DFT results

HSE06 hybrid DFT gives In on Hf's site next to Sr on Hf's site in monoclinic HfO2 (P21/c) (remark: the host may rearrange around In_Hf–Sr_Hf(+2); the host may rearrange around Sr_Hf(+2)) a binding energy of the complex (energy released on pairing) for In(Hf)× + Sr(Hf)•• → (In(Hf)-Sr(Hf))•• of 0.28 eV. HSE06 hybrid DFT gives a nearest-neighbor Zn(In)–V(In) pair in bixbyite In₂O₃ (Ia3̄) (remark: Zn_In–v_In(-4) may not be converged) a binding energy of the complex (energy released on pairing) for Fermi energy at the conduction band edge of -0.94 eV. HSE06 hybrid DFT predicts that a nearest-neighbor Hf(Si)–V(N) pair in β-Si₃N₄ has a binding energy of the complex (energy released on pairing) for Hf(Si)× + V(N)••• → (Hf(Si)-V(N))••• of 1.00 eV, a binding energy of the complex (energy released on pairing) for Hf(Si)× + V(N)• → (Hf(Si)-V(N))• of 1.57 eV, a binding energy of the complex (energy released on pairing) for Hf(Si)× + V(N)× → (Hf(Si)-V(N))× of 2.27 eV, a binding energy of the complex (energy released on pairing) for Hf(Si)× + V(N)′ → (Hf(Si)-V(N))′ of 2.33 eV, a binding energy of the complex (energy released on pairing) for Hf(Si)′ + V(N)′ → (Hf(Si)-V(N))′′ of 2.25 eV and a binding energy of the complex (energy released on pairing) for Hf(Si)′ + V(N)′′ → (Hf(Si)-V(N))′′′ of 1.80 eV. r2SCAN meta-GGA gives a nearest-neighbor Al(Sn)–V(O) pair in cassiterite (SnO₂) a binding energy of the complex (energy released on pairing) for Al(Sn)′ + V(O)•• → (Al(Sn)-V(O))• of 1.46 eV.